First-principles data

An O atom (bonded to 1 In and 2 Ga; 3.73 Å from the defect) at an O vacancy (charge 0; the missing O was bonded to 2 In and 2 Ga; nearest metals Ga at 1.5 Å, In at 1.8 Å, In at 2.2 Å, Ga at 2.5 Å and Ga at 3.7 Å) in amorphous In-Ga-O with In:Ga = 1:2 was studied in LAK on r2SCAN geometries (remark: such values missed their lab check; a learned potential made the glass), where its ¹⁷O quadrupolar coupling constant C_Q equals 4.99 MHz.
Within LAK on r2SCAN geometries, an O atom (of a hydroxyl; neighbours Ga at 1.84 Å (which has 4 O), In at 2.13 Å (6 O); H at 1.029 Å; 1.03 Å from the defect) at interstitial H (charge -1; as a hydroxyl; nearest metals Ga at 2.1 Å, Ga at 2.3 Å, In at 2.4 Å, Zn at 2.7 Å and Zn at 3.2 Å) in amorphous indium gallium zinc oxide with an atomic ratio of In:Ga:Zn = 2:3:1 (remark: such values missed their lab check; a learned potential made the glass; the structure isn't a minimum in HSE06; metals trap two of the electrons, and in HSE06 such forms are almost never as stable as charge +1) is found to have a ¹⁷O quadrupolar coupling constant C_Q of 6.47 MHz and an electric field gradient asymmetry parameter of 0.27.
Within LAK on r2SCAN geometries, an O atom (bonded to 2 Ga and 1 Zn; 2.73 Å from the defect) at an O vacancy holding one H (charge -1; as H on metal; the missing O was bonded to 2 Ga and 1 Zn; nearest metals Ga at 1.8 Å, Ga at 1.9 Å, Ga at 3.1 Å, Ga at 3.1 Å and Zn at 3.3 Å) in amorphous Ga-Zn-O with Ga:Zn = 2:1 (remark: such values missed their lab check; a learned potential made the glass; metals trap two of the electrons) is found to have a ¹⁷O quadrupolar coupling constant C_Q of 4.12 MHz.